DFT results

When Ti<sub>9</sub>N<sub>7</sub>(21-1) surface in P-1, triclinic is calculated with r²SCAN, the surface formation energy is 1.7 J/m^2.
We ran r²SCAN on Hf<sub>2</sub>Ta<sub>4</sub>Rh<sub>5</sub>Ir<sub>2</sub>Sb<sub>7</sub>(310) surface in P1, triclinic (remark: may be polar) and found that its surface formation energy is 1.8 J/m^2.
We ran r²SCAN+rVV10 on the (331) surface of CdZnIn4Se4S4 in F-43m (remark: may be polar) and found that its surface formation energy is 0.7 J/m^2.
We ran r²SCAN on Ga<sub>20</sub>Sn<sub>5</sub>O<sub>39</sub>Te(20-1) surface in Cm, monoclinic and found that its surface formation energy is 0.8 J/m^2.
We ran r²SCAN on Li<sub>4</sub>BaSrCaSi<sub>2</sub>N<sub>6</sub>(10-1) surface in P1, triclinic (remark: may be polar) and found that its surface formation energy is 0.9 J/m^2.
When YInSe<sub>3</sub>(11-20) surface in R3m, rhombohedral is calculated with r²SCAN+rVV10, the surface formation energy is 0.8 J/m^2.
When Ba<sub>5</sub>Ge<sub>2</sub>N<sub>6</sub>(110) surface in C2/c, monoclinic is calculated with r²SCAN+rVV10, the surface formation energy is 0.8 J/m^2.
When Sr<sub>29</sub>Ac<sub>2</sub>O<sub>32</sub>(001) surface in C2/m, monoclinic is calculated with r²SCAN, the surface formation energy is 0.6 J/m^2.
We ran r²SCAN on SrCaLaCu<sub>2</sub>ZnSi<sub>3</sub>(213) surface in Ama2, orthorhombic and found that its surface formation energy is 1.0 J/m^2.
When Ag<sub>15</sub>HgCd<sub>8</sub>Ge<sub>7</sub>BSe<sub>32</sub>(001) surface in P1, triclinic is calculated with r²SCAN, the surface formation energy is 0.2 J/m^2.
We ran r²SCAN on Ba<sub>2</sub>Au<sub>2</sub>Ge(001) surface in Immm, orthorhombic and found that its surface formation energy is 0.6 J/m^2.
We ran r²SCAN on the (11-24) surface of YThCu6Be4 in P6/mmm and found that its surface formation energy is 1.7 J/m^2.
We ran r²SCAN on the (0001) surface of Ru8Al3Ge4Si3 in R-3m and found that its surface formation energy is 0.7 J/m^2.
When CaBe<sub>3</sub>O<sub>4</sub>(20-23) surface in P-62c, hexagonal is calculated with r²SCAN, the surface formation energy is 1.1 J/m^2.
We ran r²SCAN on the (102) surface plane of keatite (SiO<sub>2</sub>) in P4<sub>3</sub>2<sub>1</sub>2, tetragonal and found that its surface formation energy is 1.8 J/m^2. In experiments on SiO2 (amorphous), the mean surface energy is 0.259 J/m² (296 K, surface in air, HF solution calorimetry).
We ran r²SCAN+rVV10 on Na<sub>3</sub>SeS<sub>2</sub>(01-11) surface in P321, trigonal and found that its surface formation energy is 0.4 J/m^2.